Task: estimate the DFT-r2SCAN result for OsThSi3 (No. 107).
Answer: bare conduction-electron plasma energy Ep 3.53 eV, lowest unscreened intraband plasma energy over electric-field directions 3.29 eV, lowest bulk plasmon energy 17.47 eV, αs (opaque sample) 48 %, VLT (10 nm film) 19 % and hyperbolic bandwidth 0.00 eV

Task: estimate the DFT-r2SCAN result for Ni2CuAl2 (C2/c).
Answer: mean atoms-in-molecules (AIM) basin volume for Ni 16.1 Å3, mean atoms-in-molecules (AIM) basin volume for Cu 14.2 Å3 and mean atoms-in-molecules (AIM) basin volume for Al 6.4 Å3

Q: What does DFT-r2SCAN give for Zn5Ag4 (No. 139) (remark: metallic, and in good metals electrons carry most of the heat)?
A: The electronic thermal conductivity from the Wiedemann–Franz law at 300 K is 130 W m⁻¹ K⁻¹, the Pugh's ratio B/G is 4.24, the longitudinal sound velocity vL is 3.89 km s⁻¹, the transverse acoustic velocity is 1.65 km s⁻¹, the average acoustic velocity is 1.86 km s⁻¹, the T_Debye is 223 K and the κL,min is 0.65 W m⁻¹ K⁻¹.

Task: estimate the DFT-r2SCAN result for RaPm2PdO5 (P4/mbm).
Answer: me* 3.40 m_0

Task: estimate the r²SCAN+U result for Cs2Ni(SO4)2·6H2O (P21/c).
Answer: Vzz at the Cs nucleus 3.20 ×10²¹ V/m², cesium electric field gradient (EFG) asymmetry parameter 0.87, unsigned quadrupole coupling constant (QCC) of Cs 0.266 MHz, Cs NQR frequency ν_NQR (highest line) 0.052 MHz, Vzz at the Ni nucleus -2.31 ×10²¹ V/m² and nickel electric field gradient (EFG) asymmetry parameter 0.67

Task: estimate the DFT-r2SCAN result for FePS (No. 31).
Answer: elastic stiffness C44 160 GPa, elastic stiffness C55 107 GPa and elastic stiffness C66 163 GPa

Task: estimate the DFT-r2SCAN result for PdRh5Fe2 (No. 139).
Answer: ρλ along the worst axis 8.50 ×10⁻¹⁶ Ω m² and spin polarization of the current 8 %

Q: What does DFT-r2SCAN give for InPdNi4 (No. 216)?
A: The imaginary part of the interband dielectric function at 3 eV is 11 and the imaginary part of the interband dielectric function at 5 eV is 7.2.

Task: estimate the DFT-r2SCAN result for In4PdZr3 (No. 123).
Answer: imaginary part of the interband dielectric function at 0.5 eV 54, imaginary part of the interband dielectric function at 0.75 eV 41, imaginary part of the interband dielectric function at 1 eV 30, imaginary part of the interband dielectric function at 1.25 eV 21, imaginary part of the interband dielectric function at 1.5 eV 18 and imaginary part of the interband dielectric function at 2 eV 16

Task: estimate the DFT-r2SCAN result for Zn3PdY2 (No. 25).
Answer: bulk modulus K 80 GPa

Q: What does DFT-r2SCAN give for Ga6HfSc5 (No. 71)?
A: The absorption cross section per particle volume (C_abs/V) for a small sphere immersed in water, 400 to 700 nm is 13 μm²/μm³ and the absorption cross section per particle volume (C_abs/V) for a small sphere immersed in water, 700 to 1350 nm is 3.7 μm²/μm³.

Task: estimate the r²SCAN shifted to the HSE06 gap result for Sr2(OH)2ICl (P3m1).
Answer: zero-frequency electronic refractive index 1.75, high-frequency dielectric constant 3.07, refractive index at 589 nm 1.78, long-wavelength birefringence 0.020, birefringence at 589 nm 0.019 and Abbe number Vd 36

Task: estimate the r²SCAN+rVV10 result for HgRb6Br8 (No. 148).
Answer: mean atoms-in-molecules (AIM) basin volume for Rb 28.2 Å3, mean atoms-in-molecules (AIM) basin volume for Hg 21.4 Å3 and mean atoms-in-molecules (AIM) basin volume for Br 41.5 Å3

Task: estimate the DFT-HSE06 result for double perovskite Mn2PrBaO6 (remark: 4f levels left out).
Answer: theoretical band gap 0.00 eV

Task: estimate the DFT-r2SCAN result for TlCs2Cl5 (No. 62).
Answer: r²SCAN energy gap without spin-orbit interaction 2.28 eV

Q: What does r²SCAN+U+rVV10 give for copper(II) fluorosulfate (CuS2O6F2) (No. 2)?
A: The theoretical min. direct gap is 2.28 eV.

Task: estimate the r²SCAN+rVV10 result for GaY3Te6 (No. 36).
Answer: Vzz at the Ga nucleus 2.77 ×10²¹ V/m², gallium electric field gradient (EFG) asymmetry parameter 0.52, unsigned quadrupole coupling constant (QCC) of Ga 11.5 MHz and Ga NQR frequency ν_NQR (highest line) 5.98 MHz

Task: estimate the r²SCAN+rVV10 result for MoNb4Se10 (No. 160).
Answer: 4d orbital population per Nb atom (occupied states) 4.1, 4d orbital population per Mo atom (occupied states) 5.2, normalized first moment of the occupied Mo 4d projected density of states about EF -2.89 eV, 4p orbital population per Se atom (occupied states) 4.3 and normalized first moment of the occupied Se 4p projected density of states about EF -3.11 eV

Q: What does DFT-HSE06 give for V4Mg2O9 (No. 15)?
A: The theoretical band gap is 0.98 eV.

Q: What does DFT-r2SCAN give for HfPd3Al2 (P-3m1)?
A: The absorption cross section per particle volume (C_abs/V) for a small sphere immersed in water, 400 to 700 nm is 22 μm²/μm³ and the absorption cross section per particle volume (C_abs/V) for a small sphere immersed in water, 700 to 1350 nm is 6.8 μm²/μm³.

Task: estimate the r²SCAN+rVV10 result for C8H16CuN8Pt (No. 2).
Answer: electron effective mass at 8° from the b axis 13 m_0 and electron m* at 19° relative to the a–b plane normal 32 m_0

Task: estimate the DFT-r2SCAN result for CuAsOSe (No. 4).
Answer: elastic stiffness C46 5.2 GPa

Task: estimate the r²SCAN+U+rVV10 result for MnTl2LiBr6 (No. 14).
Answer: 6s orbital population per Tl atom (occupied states) 2.0, occupied Tl 6s band center relative to the valence band maximum -3.28 eV, 6p orbital population per Tl atom (occupied states) 0.8, 3d orbital population per Mn atom (occupied states) 5.1, occupied Mn 3d band center relative to the valence band maximum -3.97 eV and 4p orbital population per Br atom (occupied states) 5.4

Task: estimate the DFT-r2SCAN result for SnNiTe (No. 31).
Answer: imaginary part of the interband dielectric function at 0.5 eV 20, imaginary part of the interband dielectric function at 0.75 eV 9.4, imaginary part of the interband dielectric function at 1 eV 17, imaginary part of the interband dielectric function at 1.25 eV 24, imaginary part of the interband dielectric function at 1.5 eV 37 and imaginary part of the interband dielectric function at 2 eV 36